compound  theory  interlayer adhesion energy [meV/Å²]  d_interlayer [angstrom]  interface dipole [eV]
ZrNBr/PtTeS bilayer  r²SCAN+rVV10  13.8  3.41  -0.146
W₀.₂₅Mo₀.₇₅S₂/MgAl₂S₄ bilayer  r²SCAN+rVV10  14.8  3.36  0.118
MgI2 on BiOI  r²SCAN+rVV10  9.78  3.84  0.119
BiClTe/BiOI bilayer  r²SCAN+rVV10  11.0  3.79  0.0865
MoSe₂/BiTeI bilayer  r²SCAN+rVV10  13.3  3.62  0.0227
AlOCl/WSTe bilayer  r²SCAN+rVV10  13.2  3.68  -0.107
InSe/PtSeS bilayer  r²SCAN+rVV10  13.0  3.41  -0.00119
PtTeSe on PtS2  r²SCAN+rVV10  15.1  3.35  0.0293
PdS2 on HfSe2  r²SCAN+rVV10  14.8  3.26  -0.0529
PtSTe/PtS₂ bilayer  r²SCAN+rVV10  15.3  3.55  -0.317
MgBr2 on WSTe  r²SCAN+rVV10  12.5  3.82  -0.0752
BiTeBr/CdI₂ bilayer  r²SCAN+rVV10  9.13  3.61  0.0330